{"formula": "gaseous SnH3(iPr)", "case": "name: trihydrido(isopropyl)tin", "xc": "CCSD(T)//ωB97X-D3(BJ)", "remark": "not checked against measurements", "vertical ionization potential [eV]": 9.61, "adiabatic ionization energy (cation is a weakly bound complex of fragments) [eV]": 8.41}